| Crystal | Space group | Case | Functional | Remark | Result |
|---|---|---|---|---|---|
| tetragonal LaNi2P2 | I4/mmm, No. 139 | - | r²SCAN | - | density of states within about 0.2 eV of the Fermi level 0.349 states/eV per atom |
| YScIn2N4 | P4/mmm | - | LDA | - | density of states within about 0.2 eV of the Fermi level 0.014 states/eV per atom |
| tetragonal BaCuPbO4 | I4mm, No. 107 | under biaxial strain of +0.75% in the (100) plane | GGA-PBEsol | - | density of states within about 0.2 eV of the Fermi level 0.390 states/eV per atom; energy relative to the unstrained cell 0.581 meV/atom |
| Cu2Si | P63/mmc | at 6 GPa | LDA | - | density of states within about 0.2 eV of the Fermi level 0.271 states/eV per atom |
| hexagonal Ru3Si2 | P-6m2, No. 187 | - | AM05 | - | density of states within about 0.2 eV of the Fermi level 1.048 states/eV per atom |
| monoclinic NbPtTe4 | C2/m, No. 12 | - | PBE+D3(BJ) | - | density of states within about 0.2 eV of the Fermi level 0.652 states/eV per atom |
| hexagonal YFe5 | P6/mmm, No. 191 | - | rev-vdW-DF2 | - | density of states within about 0.2 eV of the Fermi level 0.919 states/eV per atom; spin polarisation near the Fermi level 1.70 %; largest spin moment on one atom 1.928 μB |
| orthorhombic Cd3SnSe4 | Cmmm, No. 65 | - | GGA-PBEsol | - | density of states within about 0.2 eV of the Fermi level 0.157 states/eV per atom |
| tetragonal Ag2InVO5 | P4mm, No. 99 | - | r2SCAN+rVV10 | doubtful | density of states within about 0.2 eV of the Fermi level 0.207 states/eV per atom |
| tetragonal AgScO2 | P4/mmm, No. 123 | - | PBE+D3(BJ) | doubtful | density of states within about 0.2 eV of the Fermi level 0.376 states/eV per atom |
| WC-type tantalum carbide | - | under 3 GPa pressure | GGA-PBE | - | density of states within about 0.2 eV of the Fermi level 0.799 states/eV per atom; mean Fermi velocity 3.773 10⁵ m/s |
| tetragonal yttrium nickel borocarbide | I4/mmm, No. 139 | - | r²SCAN | - | density of states within about 0.2 eV of the Fermi level 0.465 states/eV per atom |